Crystal; Case; Method; Remark; Result
(101) face of alpha-cristobalite SiO2 carrying 4.9 hydroxyls per square nanometre as single silanols; "C atom (in a molecule with no bond to the surface; bonded to 2 H, O and C; one of 3 alike) of intact adsorbed B(OEt)3, coverage 0.61 per nm²"; PBEsol ΔSCF on r2SCAN+rVV10 geometries; its lab check passed, but had no case like this; C 1s core-level binding energy (CLBE, from the surface's pre-adsorption vacuum level, aligned to one measured peak) 292.40 eV
Si(100)-(2×1), with one F on each dimer atom; "C atom (in C9H17N2Zr; bonded to H, 2 C and Zr; one of 5 alike) of reacted ZrCp(NMe2)3 (split into C9H17FN2Zr (with F from the slab, on F) and C2H6N (on Si)), coverage 0.85 per nm²"; PBEsol ΔSCF on r2SCAN+rVV10 geometries; "its lab check passed, but had no case like this; other products may be lower"; C 1s core-level binding energy (CLBE, from the surface's pre-adsorption vacuum level, aligned to one measured peak) 290.22 eV
hydroxylated (-111) surface of monoclinic ZrO2 with 4.5 bridging OH groups per nm²; "C atom (bonded to H, 2 C and Hf; one of 8 alike) of intact adsorbed Hf(MeCp)2Me(OMe), coverage 0.75 per nm²"; r2SCAN ΔSCF on r2SCAN+rVV10 geometries; its lab check passed, but had no case like this; C 1s core-level binding energy (CLBE, from the surface's pre-adsorption vacuum level, aligned to one measured peak) 289.13 eV
hydroxylated monoclinic HfO2(-111), with 2.3 terminal OH and 2.3 bridging OH per nm²; "C atom (in C4H11O3Si; bonded to 2 H, O and C; one of 2 alike) of the adsorbed product of the step O-Si(OEt)3* + H2O → O-Si(OH)(OEt)2* + EtOH (earlier: Si(OEt)4 binds at O-H and loses OEt as EtOH), coverage 0.76 per nm²"; HSE06 ΔSCF on r2SCAN+rVV10 geometries; "its lab check passed, but had no case like this; the product may have lower forms"; C 1s core-level binding energy (CLBE, from the surface's pre-adsorption vacuum level, aligned to one measured peak) 291.28 eV
bare RuAl (110) substrate; "C atom (bonded to H and 2 C, and to Ru of the surface; one of 4 alike) of intact adsorbed MgCp2, coverage 1.00 per nm²"; PBEsol ΔSCF on r2SCAN+rVV10 geometries; "its lab check passed, but had no case like this; partly dissociated, with a bond stretched by over 18%; at best metastable, as a reacted form is lower"; EB(C 1s) (EF = 0, calibrated to one experimental line) 284.07 eV
F/a-Al2O3 at 7.2 F atoms nm⁻²; "C atom (bonded to O and W; one of 6 alike) of intact adsorbed W(CO)6, coverage 0.90 per nm²"; PBEsol ΔSCF on r2SCAN+rVV10 geometries; "its lab check passed, but had no case like this; one small patch, and a learned potential made the glass; the surface is metastable, as it has a lower form"; C 1s core-level binding energy (CLBE, from the surface's pre-adsorption vacuum level, aligned to one measured peak) 293.70 eV
a-InGaZnO4 (6.9 OH/nm²); "C atom (in C7H11NZr; bonded to H, 2 C and Zr; one of 5 alike) of the adsorbed product of the step O-H* + O-Zr(C5H5)(NMe2)2* → (O)2Zr(C5H5)(NMe2)* + HNMe2 (earlier: ZrCp(NMe2)3 binds at O-H and loses NMe2 as HNMe2), coverage 0.86 per nm²"; r2SCAN ΔSCF on r2SCAN+rVV10 geometries; "its lab check passed, but had no case like this; one small patch, and a learned potential made the glass; the surface is metastable, as it has a lower form; the product may have lower forms"; C 1s core-level binding energy (CLBE, from the surface's pre-adsorption vacuum level, aligned to one measured peak) 289.93 eV
clean Ta(110); C atom (bonded to 2 O and C, and to Ta of the surface) of intact adsorbed acetic acid, coverage 0.81 per nm²; PBEsol ΔSCF on r2SCAN+rVV10 geometries; at best metastable, as a reacted form is lower; EB(C 1s) (EF = 0, calibrated to one experimental line) 287.21 eV
clean Cu(111); "C atom (bonded to 3 H and N; one of 2 alike) of intact adsorbed (3-dimethylaminopropyl)dimethylindium, coverage 1.14 per nm²"; r2SCAN ΔSCF on r2SCAN+rVV10 geometries; "its lab check passed, but had no case like this; partly dissociated, with a bond stretched by over 18%; at best metastable, as a reacted form is lower"; EB(C 1s) (EF = 0, calibrated to one experimental line) 285.28 eV
bare Mo(110); "C atom (bonded to 3 H and N; one of 6 alike) of intact adsorbed Al(NMe2)3, coverage 0.89 per nm²"; r2SCAN ΔSCF on r2SCAN+rVV10 geometries; its lab check passed, but had no case like this; EB(C 1s) (EF = 0, calibrated to one experimental line) 285.69 eV
bare β-Si3N4 (0001) surface; "C atom (bonded to 3 H and C; C-C 1.53 Å) of intact adsorbed GaEt3, coverage 0.67 per nm²"; r2SCAN ΔSCF on r2SCAN+rVV10 geometries; "its lab check passed, but had no case like this; the surface is metastable, as it has a lower form; partly dissociated, with a bond stretched by over 18%; at best metastable, as a reacted form is lower"; C 1s core-level binding energy (CLBE, from the surface's pre-adsorption vacuum level, aligned to one measured peak) 290.71 eV
clean W(110); "C atom (in CH3; bonded to 3 H, and to 3 W of the surface) of the adsorbed product of the step AlMe2(OiPr) → AlMe(OiPr)* + Me*, coverage 0.88 per nm²"; RPBE ΔSCF on r2SCAN+rVV10 geometries; "its lab check passed, but had no case like this; the product may have lower forms"; EB(C 1s) (EF = 0, calibrated to one experimental line) 284.54 eV
ruthenium (0001) bearing a complete H adlayer in the fcc positions; "C atom (in C8H23N2Si; bonded to 3 H and C; 3.9 Å above the adsorbate-free surface's top heavy atom; one of 2 alike) of reacted SiH2(NEt2)2 (turned into C8H23N2Si (with H from the slab, on Ru)), coverage 0.63 per nm²"; r2SCAN ΔSCF on r2SCAN+rVV10 geometries; "its lab check passed, but had no case like this; other products may be lower; the hole is probably overscreened in this small cell"; EB(C 1s) (EF = 0, calibrated to one experimental line) 284.90 eV
hydroxylated wurtzite ZnO(0001) (5.6 bridging OH/nm²); "C atom (in C4H10Al; bonded to 3 H and C; 4.0 Å above the adsorbate-free surface's top heavy atom) of reacted AlEt3 (split into C4H10Al (on O) and C2H5 (on Zn)), coverage 0.92 per nm²"; PBEsol ΔSCF on r2SCAN+rVV10 geometries; "its lab check passed, but had no case like this; the slab has an unscreened polarization field; the slab's own field lowers the top's lines by roughly 0.2 eV against the substrate's; other products may be lower"; C 1s core-level binding energy (CLBE, from the surface's pre-adsorption vacuum level, aligned to one measured peak) 288.03 eV
bare AlN (10-10) substrate; "C atom (bonded to O and W; C-O 1.21 Å, C-W 1.95 Å; one of 2 alike) of intact adsorbed W(CO)6, coverage 1.08 per nm²"; PBEsol ΔSCF on r2SCAN+rVV10 geometries; "its lab check passed, but had no case like this; at best metastable, as a reacted form is lower; a bond of the surface opens; less sure, as electrons probably drifted into a level that the hole pulls down"; C 1s core-level binding energy (CLBE, from the surface's pre-adsorption vacuum level, aligned to one measured peak) 290.71 eV
clean, symmetrically dimerized (2×1) diamond(100) surface; "C atom (in CH3O; bonded to 3 H and O) of reacted MeOH (split into CH3O (on C) and H (on C)), coverage 0.99 per nm²"; HSE06 ΔSCF on r2SCAN+rVV10 geometries; other products may be lower; "C 1s core-level binding energy (CLBE, from the surface's pre-adsorption vacuum level, aligned to one measured peak) 291.70 eV; carbon 1s core-electron binding energy shift (ΔCEBE) from the same level in the substrate 0.70 eV"